Computed values

According to HSE06, orthorhombic barium calcium germanide BaCaGe (space group Pnma) has a V/N of 33.7 Å3/atom.
At the PBEsol level, a Fe-on-Cu substitution in stannite CdCu2SiTe4 (site fraction 1/8) shows a total spin magnetic moment of the cell of 3.002 Bohr magnetons and a maximum atom-resolved spin moment of 2.463 Bohr magnetons.